Calculated properties

| formula | system | functional | remark | 0 K thermochemical threshold energy [eV] |
|---|---|---|---|---|
| gas-phase dissociative electron attachment e⁻ + MeCHO → CH3CO + H⁻ | parent molecule: acetaldehyde | r²SCAN-D4//ωB97X-D3(BJ) | not checked against measurements | 2.93 |
| the gas-phase dissociative electron attachment e⁻ + Mg(OH)(OMe) → Mg(OMe)⁻ + OH | - | CCSD(T)//ωB97X-D3(BJ) | not checked against measurements | 3.51 |
| the gas-phase dissociative ionization e⁻ + Al(OSiH3) → Al⁺ + SiH3O + 2 e⁻ | - | CCSD(T)//ωB97X-D3(BJ) | not checked against measurements | 11.96 |
| electron-induced heterolytic cleavage CF₃OO → CF₃O⁻ + O⁺ in the gas phase | parent molecule: trifluoromethylperoxyl radical | PBE0-D3(BJ)//ωB97X-D3(BJ) | not checked against measurements | 12.13 |
| dissociative electron ionisation of an isolated MnCl(CO)₃ molecule into Mn(CO)₃⁺, atomic chlorine and 2 outgoing electrons | - | ωB97M-V//ωB97X-D3(BJ) | not checked against measurements | 10.44 |
| the gas-phase dissociative ionization e⁻ + SeCl(SMe) → Se(SMe) + Cl⁺ + 2 e⁻ | - | r²SCAN-D4//ωB97X-D3(BJ) | not checked against measurements | 15.40 |
| gas-phase dissociative ionization e⁻ + SiMe2I → SiMe2⁺ + I + 2 e⁻ | - | B2GP-PLYP-D3(BJ)//ωB97X-D3(BJ) | not checked against measurements | 10.06 |
| gas-phase dissociative ionization e⁻ + SnMeF2 → SnF2⁺ + CH3 + 2 e⁻ | - | r²SCAN-D4//ωB97X-D3(BJ) | not checked against measurements | 11.63 |
| the gas-phase dissociative electron attachment e⁻ + InMe(NMe2)2 → InMe(NMe2)⁻ + NMe2 | - | ωB97M-V//ωB97X-D3(BJ) | not checked against measurements | 0.88 |
| the gas-phase ion-pair formation e⁻ + HfCpBr3 → HfCpBr2⁺ + Br⁻ + e⁻ | - | PBE0-D3(BJ)//ωB97X-D3(BJ) | not checked against measurements | 7.73 |
| loss of F⁻ from AlF₂Cl on gas-phase electron attachment to leave neutral AlFCl | - | PBE0-D3(BJ)//ωB97X-D3(BJ) | not checked against measurements | 3.12 |
| gas-phase dissociative ionization e⁻ + Co(CO)(NO)(CNMe) → Co(CO)(CNMe)⁺ + NO + 2 e⁻ | CNMe: methyl isocyanide | PBE0-D3(BJ)//ωB97X-D3(BJ) | not checked against measurements | 7.58 |